According to HSE06, Na2HgSiSe4 (I-42m) has an enthalpy of formation of -0.75 eV atom⁻¹.

At the r2SCAN+rVV10 level, PtPdS4 (P21/c) shows an enthalpy of formation of -0.43 eV atom⁻¹.

According to PBEsol, GeReSr (P4/nmm, tetragonal) has an enthalpy of formation of -0.11 eV atom⁻¹.

At the RPA@r2SCAN level, VRuCo2 (P4/mmm) (remark: doubtful: it includes the strain energy of another functional's geometry) shows an enthalpy of formation of -0.08 eV atom⁻¹.

At the r2SCAN+SOC level, Ag2BaSn2 (I4/mmm, tetragonal) shows an enthalpy of formation of -0.43 eV atom⁻¹.

At the PET-OMAD-S (machine-learned potential) level, AlBi4In4P (I-4m2, tetragonal) shows an enthalpy of formation of 0.05 eV atom⁻¹.

At the r²SCAN level, V4C3 (R-3m) shows an enthalpy of formation of -0.63 eV atom⁻¹.

At the BLYP level, GaNiP (F-43m, cubic) shows an enthalpy of formation of -0.17 eV atom⁻¹.

According to LDA, Rb4NaH5 (R-3m) (remark: doubtful: it includes the strain energy of another functional's geometry) has an enthalpy of formation of -0.25 eV atom⁻¹.

At the r2SCAN+D3(BJ)-ATM level, O7Ti2Tl2 (C2/m, monoclinic) shows an enthalpy of formation of -2.13 eV atom⁻¹.

According to PET-MAD-S 1.6 (machine-learned potential), AuHf2Nb (P4/mmm, tetragonal) has an enthalpy of formation of -0.30 eV atom⁻¹.

According to LDA, HfZn (P4/nmm, tetragonal) (remark: doubtful: it includes the strain energy of another functional's geometry) has an enthalpy of formation of -0.14 eV atom⁻¹.

According to PBEsol, AuCaSb (P6_3mc, hexagonal) has an enthalpy of formation of -0.84 eV atom⁻¹.

At the r2SCAN+D3(BJ) level, BeCd3SeTe3 (R3m, rhombohedral) shows an enthalpy of formation of -0.51 eV atom⁻¹.

According to LDA, AlGa2LuO6 (R-3, rhombohedral) has an enthalpy of formation of -2.85 eV atom⁻¹.

At the PBEsol+D3(BJ) level, As3CsMg2Zn2 (Pmmm, orthorhombic) shows an enthalpy of formation of -0.48 eV atom⁻¹.

At the r²SCAN level, Ge7Si (Cm, monoclinic) shows an enthalpy of formation of 0.00 eV atom⁻¹.

At the PET-OMAD-S (machine-learned potential) level, Ag2BaS2 (P-3m1, trigonal) shows an enthalpy of formation of -0.89 eV atom⁻¹.

At the PET-MAD-S 1.6 (machine-learned potential) level, Br3Cs2FHg (Immm, orthorhombic) shows an enthalpy of formation of -1.74 eV atom⁻¹.

At the r²SCAN level, S3SeZn4 (P-43m, cubic) shows an enthalpy of formation of -0.94 eV atom⁻¹.

At the WC level, AgBaGa (P4/nmm, tetragonal) shows an enthalpy of formation of -0.36 eV atom⁻¹.

At the rSCAN level, RbIrSe2 (R-3m) (remark: doubtful: it includes the strain energy of another functional's geometry) shows an enthalpy of formation of -0.72 eV atom⁻¹.

At the OFR2 level, CdPt4 (R-3m, rhombohedral) shows an enthalpy of formation of -0.07 eV atom⁻¹.

According to HSE06, CaCoMnP2 (I-4m2, tetragonal) has an enthalpy of formation of -0.43 eV atom⁻¹.